Calculated properties

MoP2 (molybdenum diphosphide) (space group I4/mcm) by r²SCAN => magnetic moment per atom 0.00 Bohr magnetons per atom